Calculated properties

Compound & Case & Method & Remark & Lattice relaxation energy in charge state -1, starting from the relaxed structure of charge state 0 [eV] \\
\hline
alpha-Al2O3 & interstitial tungsten atom, spin state with total moment 0 μB for defect charge 0 and 1 μB for defect charge -1 & r2SCAN & a lower electronic state was found; one charge is never the lowest (negative U); from an extrapolated curve; such values missed their lab check & 2.44 \\